crystal & space group & method & long-wavelength limit of the optical refractive index n∞ & high-frequency dielectric constant ε∞ & n(589 nm) & birefringence Δn at long wavelengths & birefringence (λ = 589 nm) & Vd \\
\hline
C13H16I2N4O & P-1 & r2SCAN+rVV10 shifted to the HSE06 gap & 1.88 & 3.53 & 1.98 & 0.330 & 0.369 & 8.7 \\
LiAgSnCl4 & Imma & r2SCAN+rVV10 shifted to the HSE06 gap & 1.98 & 3.91 & 2.04 & 0.011 & 0.014 & 20 \\